(001) CsO4Br surface (I41/amd, no. 141), 14.8 Å thin film by PBEsol → electron affinity 3.9 eV
YInGaN3, (100) surface slab, slab thickness of about 11 Å, indexed in the ordered cell, N atoms nearest the surface replaced with Sb by mBEEF → electron affinity 4.1 eV
ScSH (P-6m2), (11-20) surface, 8.7 Å film by HSE06 → electron affinity 3.3 eV
(010) Ge3SiC surface (Cm, no. 8), 5.5 Å thin film by PBEsol → electron affinity 4.3 eV